Simulation summary

## In4NAsSb2 (space group P3m1)
PBEsol results
density of states within about 0.2 eV of the Fermi level: 0.225 states/eV per atom

## Mg3HfAu4 (space group P4/mmm)
PBEsol results
density of states within about 0.2 eV of the Fermi level: 0.472 states/eV per atom
shear modulus (Hill average): 25.05 GPa
Young's modulus (Hill average): 69.34 GPa
elastic constant C11: 104.5 GPa
elastic constant C12: 99.68 GPa
elastic constant C13: 90.45 GPa

## Ti3Fe4Sn (space group P4/mmm), same cell size and shape as Ti3Fe4Ga
mBEEF results
density of states within about 0.2 eV of the Fermi level: 0.145 states/eV per atom

## HfCo2NiSi5 (space group P3m1), -1.6% uniaxial strain along [0001]
r2SCAN results
density of states within about 0.2 eV of the Fermi level: 0.357 states/eV per atom
energy relative to the unstrained cell: 2.029 meV/atom
uniaxial stress, positive in tension: -2.576 GPa

## CrFe5Cu2 (space group I4/mmm)
PBEsol+SOC results
remark: doubtful
density of states within about 0.2 eV of the Fermi level: 1.106 states/eV per atom
largest spin moment on one atom: 2.441 μB
largest orbital moment on one atom, in size: 0.062 μB

## ordered Zr2Te2.5S0.5 (space group C2/m)
r2SCAN results
remark: doubtful
density of states within about 0.2 eV of the Fermi level: 0.341 states/eV per atom

## Ru2CoPt4Ti (space group P4/mmm)
PBEsol results
remark: not the ground state
density of states within about 0.2 eV of the Fermi level: 1.092 states/eV per atom
spin polarisation near the Fermi level: -19.28 %
shear modulus (Hill average): 150.9 GPa
Young's modulus (Hill average): 382.9 GPa
elastic constant C11: 416.7 GPa
elastic constant C12: 222.9 GPa

## WPtNi6 (space group P4/mmm)
r2SCAN-L results
density of states within about 0.2 eV of the Fermi level: 0.700 states/eV per atom

## NbO (space group Pm-3m), uniaxially strained by +1.5% along [111]
LDA results
density of states within about 0.2 eV of the Fermi level: 0.382 states/eV per atom
energy relative to the unstrained cell: 2.636 meV/atom
uniaxial stress, positive in tension: 4.622 GPa

## CoZn3 (space group I4/mmm), same cell size and shape as CoNi3
HISS results
density of states within about 0.2 eV of the Fermi level: 0.251 states/eV per atom
spin polarisation near the Fermi level: -19.34 %
largest spin moment on one atom: 1.131 μB

## MoCr2Ge (space group Ama2), under 6 GPa pressure
rMS-RPBEl results
density of states within about 0.2 eV of the Fermi level: 0.657 states/eV per atom

## Ag2Zn3Tl3 (space group R32)
OFR2 results
density of states within about 0.2 eV of the Fermi level: 0.354 states/eV per atom

## ScHgIn2 (space group P4/mmm)
r2SCAN results
density of states within about 0.2 eV of the Fermi level: 0.346 states/eV per atom
mean Fermi velocity: 8.148 10⁵ m/s

## Fe6AlGe (space group P4/mmm)
r2SCAN+rVV10 results
density of states within about 0.2 eV of the Fermi level: 0.428 states/eV per atom
spin polarisation near the Fermi level: 11.29 %
largest spin moment on one atom: 2.642 μB

## CoAu3Al4 (space group P-3m1)
LDA results
density of states within about 0.2 eV of the Fermi level: 0.488 states/eV per atom

## Ta4Au (space group Fmmm)
TM results
density of states within about 0.2 eV of the Fermi level: 0.949 states/eV per atom

## Mn5Co (space group Cmmm)
WC results
remark: doubtful: the run may have ended in a false, metastable or unconverged electronic or spin state
density of states within about 0.2 eV of the Fermi level: 1.483 states/eV per atom
largest spin moment on one atom: 0.007 μB

## Pt4GeS4Se (space group R3m)
PBEsol results
density of states within about 0.2 eV of the Fermi level: 0.495 states/eV per atom

## L12 PdCu3 (space group Pm-3m)
LDA (VWN) results
density of states within about 0.2 eV of the Fermi level: 0.393 states/eV per atom
mean Fermi velocity: 6.784 10⁵ m/s

## NbRu5Al4 (space group P4/mmm)
WC results
density of states within about 0.2 eV of the Fermi level: 0.614 states/eV per atom

## ordered Hf0.5Ti0.5WSi2 (space group Pmmm)
optB88-vdW results
density of states within about 0.2 eV of the Fermi level: 0.536 states/eV per atom

## Nb2Se (space group P4/nmm), +1% (001) biaxial strain
r2SCAN+D3(BJ) results
density of states within about 0.2 eV of the Fermi level: 0.573 states/eV per atom
energy relative to the unstrained cell: 4.040 meV/atom
mean in-plane stress, positive in tension: 3.437 GPa

## BaIrIn2 (space group Cmcm), under 2 GPa pressure
OFR2 results
density of states within about 0.2 eV of the Fermi level: 0.471 states/eV per atom

## MnNi6In (space group P4/mmm), same cell size and shape as MnPd6In
MS2 results
density of states within about 0.2 eV of the Fermi level: 0.577 states/eV per atom
spin polarisation near the Fermi level: -37.33 %
largest spin moment on one atom: 3.890 μB